Computed values

Formula, System, Functional, Remark, C_Q (e²qQ/h) of ¹¹⁵In [MHz]
amorphous InGaZnO₄ quenched at 270 K/ps, "In atom (bonded to 6 O at 2.10 to 2.57 Å), defect-free, melt-quenched sample 6", HSE06 on r2SCAN geometries, "such values missed their lab check, which had only other elements; a learned potential made the glass", 163